{"compound": "monoclinic zirconia", "space_group": "P2₁/c, no. 14", "system": "C-Y pair (C_O–Y_Zr), charge +2, spin 1/2, on the O site with 3 Zr at a mean 2.09 Å, about C1 symmetry, nucleus: O with 1 C at 1.37 Å, 1 Zr at 2.15 Å and 1 Y at 2.30 Å, 1.37 Å from the atom with the most spin", "method": "r²SCAN on HSE06 geometries", "oxygen-17 quadrupole coupling constant (QCC) [MHz]": -7.51, "Voronoi spin population of the atom [electrons]": 0.116}
{"compound": "reaction of Ga(CH₃O)₂F with CH₃OH to form Ga(CH₃O)₃ and HF in the gas phase", "method": "collision-limit rate theory on PBE0-D3(BJ)//ωB97X-D3(BJ)", "remark": "the same calculation in ωB97M-V missed its lab check on rates; no saddle was found, and the real rate may be far lower", "upper limit to log₁₀ k at 100 °C (high-pressure limit, k in cm³ molecule⁻¹ s⁻¹)": -14.2, "upper limit to log₁₀ k at 200 °C (high-pressure limit, k in cm³ molecule⁻¹ s⁻¹)": -13.4, "upper limit to log₁₀ k at 300 °C (high-pressure limit, k in cm³ molecule⁻¹ s⁻¹)": -12.8, "upper limit to log₁₀ k at 400 °C (high-pressure limit, k in cm³ molecule⁻¹ s⁻¹)": -12.4}
{"compound": "F-terminated m-HfO₂(-111) (18.3 F nm⁻²)", "system": "reaction Hf(CH3COO)3* + F* → Hf vacancy + HfF(CH3COO)3(g) at a top Hf atom (originally bonded to 6 F; already out on the surface, 6.3 Å from its lattice site), surface: rebuilt, cell area: 1.31 nm²", "method": "RPBE//r²SCAN+rVV10", "remark": "not checked against measurements; includes a rearrangement of the surface; the last uptake includes an O atom's return to its site; the surface has many rebuilt forms, and lower ones may exist; the surface is metastable, as it has a lower form", "energy required for desorption of the etch product [eV]": -0.10}
{"compound": "amorphous In-Zn oxide (In:Zn = 1:5)", "system": "Zn atom (bonded to 4 O at 1.96 to 2.04 Å) (the lower in coupling of 2 such), defect-free, quenched sample 6", "method": "LAK on r²SCAN geometries", "remark": "such values missed their lab check; a learned potential made the glass; the sign means little, as η is near 1", "zinc-67 quadrupolar coupling C_Q [MHz]": 15.0}
{"compound": "β-Ga2O3", "space_group": "C2/m", "system": "Cl on O's site next to Fe on Ga's site, charge +1, spin 5/2, on the O site with 3 Ga at a mean 1.91 Å and the Ga site with 6 O at a mean 2.00 Å, about C1 symmetry, nucleus: O with 3 Ga at 1.87 to 2.13 Å and 1 Fe at 1.94 Å, 1.94 Å from the atom with the most spin", "method": "PBEsol on HSE06 geometries", "¹⁷O A_iso [MHz]": -10.6, "electron–nuclear dipolar coupling constant T for ¹⁷O (A∥ = A_iso + 2T) [MHz]": -2.97, "oxygen-17 quadrupole coupling constant (QCC) [MHz]": -2.35, "Voronoi spin population of the atom [electrons]": 0.163}
{"compound": "cubic yttrium oxide", "space_group": "Ia-3, no. 206", "system": "F at the O position (F_O), net magnetization 1 μB (q = 0), 0 μB (q = -1), metastable geometry for q = -1", "method": "HISS", "remark": "a lower electronic state was found; the host also self-traps holes; such values missed their lab check", "spectral width of the emission at T = 0 K (h⁺ capture, initial q = -1) [eV]": 0.51}
{"compound": "coherent, periodic (111) multilayer of perovskite-phase BaTiO₃ and BaZrO₃", "system": "1 and 1 cation planes in turn, stress-free, space group Fm-3m, pseudocubic axes a ≤ b ≤ c, single domain at 0 K and fixed strain", "method": "r²SCAN+rVV10 with PBEsol's Born charges and ε∞", "remark": "this method missed its lab check", "directionally averaged static relative permittivity εr": 98.7, "static permittivity ε⊥ perpendicular to the layers": 98.7, "static dielectric constant along a": 98.7, "total (electronic + ionic) dielectric constant along b": 98.7, "zero-frequency relative permittivity for E ∥ c": 98.7}
{"compound": "reaction AlH3(N(CH3)3)* → AlH2(N(CH3)3)* + H* on Al/Ir-terminated IrAl(110) precovered with 6.8 Cl per nm²", "system": "A = 1.02 nm²", "method": "optB88-vdW//rev-vdW-DF2", "remark": "the same calculation in rev-vdW-DF2 missed its lab check on clean surfaces' barriers; the saddle has no imaginary mode on a rigid slab", "change in apparent activation energy relative to the clean surface, both measured from the gas phase [eV]": 0.17}
{"compound": "4H-silicon carbide", "space_group": "P6₃mc, no. 186", "system": "Ru interstitial (Ruᵢ), 4H polytype, charge +1, spin 1/2, about Cs symmetry, nucleus: C with 4 Si at 1.86 to 1.98 Å and 1 Ru at 2.35 Å, 2.35 Å from the atom with the most spin", "method": "r²SCAN on HSE06 geometries", "remark": "rough, as it's sensitive to the k-mesh; in a test radical the isotropic part was over 25% off the all-electron value", "isotropic ¹³C hyperfine coupling constant [MHz]": 28.8, "dipolar ¹³C hyperfine coupling constant T (A∥ = a_iso + 2T) [MHz]": 5.59}
{"compound": "the aqueous cleavage of the Ge-Ge bond of GeH2(GeH3)-GeH3 (a cluster model of germanium) by HF2⁻", "system": "2 further explicit waters, etchant at 1 mol/L, direct path with no adduct", "method": "ωB97M-V/SMD//B3LYP-D4", "remark": "this method missed its lab check; the change with temperature is unreliable; a lower path may exist; ωB97M-V's barriers for Ge and SiGe are far above those from measured etch rates", "effective activation Gibbs energy at 80 °C (maximum rise above the lowest preceding minimum, reactants included) [kJ mol⁻¹]": 153.8, "lg(k/s⁻¹) per bond from Eyring theory at 80 °C and c(etchant) = 1 mol/L": -9.9}
{"compound": "the gas-phase ligand exchange AlH(CH3)Cl + BH3 → AlH2Cl + BH2CH3", "method": "CCSD(T)//ωB97X-D3(BJ)", "remark": "not checked against measurements", "enthalpy of reaction at 298 K [kJ mol⁻¹]": -4.3}
{"compound": "bare Pd(111)", "system": "ordered monolayer of the phosphonic acid C18H39O3P (R-PO(OH)2 → RPO3H* + ½ H2, R = octadecyl)", "method": "r²SCAN+rVV10 on rev-vdW-DF2 geometries", "remark": "not checked against measurements; r2SCAN+rVV10's magnetism here may be an artefact; a small difference, which magnifies errors; at one density or more, without spin, though the layer may be magnetic", "energy change per molecule added on taking the packing density from 3.81 to 4.36 per nm² (negative if energy is released) [eV]": -2.3, "energy change per molecule added on taking the packing density from 4.36 to 5.09 per nm² (negative if energy is released) [eV]": -1.3}